DFT-LDA predicts that Co₃PtPd₂ (P3m1) has a mean density of states in a window of roughly ±0.4 eV centred on EF of 1.211 states/eV per atom, a spin polarization around the Fermi energy of -55.41 % and a largest atomic spin magnetic moment of 1.880 μB.
r2SCAN meta-GGA predicts that SrCo₃Ge₂ (P6/mmm) has a mean density of states in a window of roughly ±0.4 eV centred on EF of 0.742 states/eV per atom.
r²SCAN+D3(BJ) predicts that La2Ir4CuSi3 (P-4m2) has a mean density of states in a window of roughly ±0.4 eV centred on EF of 0.480 states/eV per atom.
HSE06 hybrid DFT gives a (112̄0)-oriented YTlSSe surface (P6₃mc) (slab thickness = 10.1 Å) an electron affinity χ of 2.14 eV.
HSE06 hybrid DFT gives a (001)-oriented ordered Sn₀.₂₅Ge₀.₇₅ surface (Cmcm) (6.3 Å layer with hydrogen surface passivation) an electron affinity χ of 3.20 eV.
HSE06 hybrid DFT gives the (100) surface of Cd2SnGeAs4 (I-4) (12.0 Å film) an IP of 4.99 eV.
r²SCAN+rVV10 gives a (100)-oriented PtNi₂ surface (C2/m) (slab thickness = 15.4 Å) (remark: doubtful: it includes the strain energy of another functional's geometry) a surface energy σ of 2.55 J/m^2.
HSE06 hybrid DFT predicts that a (112̄0)-oriented Sc₂AuGa₃ surface (P3m1) (slab thickness = 4.3 Å) has a work function Φ of 4.24 eV.
SevenNet-l3i5 (machine-learned potential) predicts that I_Te in Ga₂S₂Te (I4₁md) (substitution level 1/6) has a substitution energy of -0.08 eV.
vdW-DF3-opt1 gives Ti₂WIn (P4/mmm) a mean density of states in a window of roughly ±0.4 eV centred on EF of 0.668 states/eV per atom.
HSE06 hybrid DFT predicts that CoAuSn₂ (P3̄m1) has a ΔEf of 0.03 eV per atom.
DFT (PBEsol) gives BaCaPt₂Ga₂ (P3̄m1) (remark: without LO-TO splitting) a highest phonon wavenumber at q = 0 (without LO–TO splitting) of 221 cm^-1.
BEEF-vdW predicts that Ni_Co in U₂Co₃Si (P6₃/mmc) (16.7% Ni doping) has a mean density of states in a window of roughly ±0.4 eV centred on EF of 1.480 states/eV per atom and a spin polarization around the Fermi energy of 34.02 %.
HSE06 hybrid DFT gives the (100) surface of MnAl3 (P42/mnm) (12.4 Å film) a mean density of states in a window of roughly ±0.2 eV centred on EF of 0.285 states/eV per atom, a spin polarization around the Fermi energy of 22.25 % and a largest atomic spin magnetic moment of 4.253 μB.
DFT-LDA gives a sheet of Bi₂Sb₂Se₃Te₃ (P2/m) (layer number N = 1) (remark: doubtful: it includes the strain energy of another functional's geometry) a ΔEf of -0.16 eV per atom.
AM05 predicts that the (11-20) surface of Ga3Al2PSb4 (R3m) (8.5 Å film) has an electron affinity χ of 3.78 eV.
DFT (PBEsol) gives Y2ScGaN (P4/mmm) a mean density of states in a window of roughly ±0.4 eV centred on EF of 0.435 states/eV per atom.
r²SCAN+SOC gives v_In (q = 0) in Y₂IrIn (P4/mmm) (calculated in a cell of 32 atoms) a mean density of states in a window of roughly ±0.4 eV centred on EF of 0.527 states/eV per atom.
SOGGA11 gives a neutral Ag-on-Ge antisite in AgInGeO4 (I-4) (28-atom cell, from the pure elements) (remark: doubtful: it includes the strain energy of another functional's geometry) a defect formation enthalpy ΔHf of 6.61 eV.
HISS predicts that Cd_Mg in Sr₄Mg₃ (Cmmm) (substitution level 1/12) has a mean density of states in a window of roughly ±0.4 eV centred on EF of 0.864 states/eV per atom.
DFT (PBEsol) gives a (10-10) film of TaCrGe (about 12 Å thick, orientation given in the ordered crystal's axes, with niobium in place of the outermost tantalum) a net spin moment of 0.27 μB/atom.
WC predicts that Sn₅GeSe₁₂ (C2) (remark: doubtful: it includes the strain energy of another functional's geometry) has a ΔEf of -0.20 eV per atom.
r2SCAN meta-GGA predicts that HfTi₅V₂N₄ (Pm) has an a-axis length of 6.879 angstrom, a unit-cell parameter b of 3.019 angstrom, a c-axis lattice parameter of 7.049 angstrom and a lattice angle β of the conventional cell of 91.55 degrees.
HSE06+D3 predicts that ZrMo₂O₈ (P3̄m1) has an a-axis length of 5.866 angstrom.
DFT (PBEsol) predicts that a vanadium substitutional on Pb in PbSe₂ (I4/mcm) (12.5% V doping) (remark: doubtful: the moment doesn't fit the electron count, so bands are partly filled on this k-mesh) has a total spin moment per cell of 1.16 μB and a largest atomic spin magnetic moment of 1.263 μB.
MACE-MPA-0 (machine-learned potential) predicts that a neutral Ca-on-Pd antisite (site 2 of 2) in CaYPd6 (P-6m2) (24-atom cell, from the pure elements) has a defect formation enthalpy ΔHf of 0.18 eV.
DFT-LDA predicts that a (100)-oriented PuPd₂Si₂ surface (I4/mmm) (slab thickness = 8.1 Å) (remark: not the ground state) has a mean density of states in a window of roughly ±0.2 eV centred on EF of 2.218 states/eV per atom, a spin polarization around the Fermi energy of 72.05 % and a largest atomic spin magnetic moment of 5.330 μB.
HISS predicts that a (110)-oriented Nb₂MoNi surface (P4/mmm) (slab thickness = 4.5 Å) has a theoretical VBM–CBM gap of 0.00 eV.
MS-PBEl gives a (0001)-oriented Pd₃In surface (P6₃/mmc) (slab thickness = 20.4 Å) a mean density of states in a window of roughly ±0.2 eV centred on EF of 0.868 states/eV per atom.
HSE06 hybrid DFT gives a neutral Mn vacancy in MgMnSi (P4/nmm) (24-atom cell, from the pure elements) (remark: doubtful: it includes the strain energy of another functional's geometry) a defect formation enthalpy ΔHf of 1.33 eV.
HSEsol gives a (112̄0)-oriented Li₄ZnN₂ surface (R3̄m) (slab thickness = 9.0 Å) a theoretical lowest direct bandgap of 2.266 eV.
MACE-MPA-0 (machine-learned potential) predicts that MgEr₂ (I4/mmm) has a volume of 28.1 A^3/atom.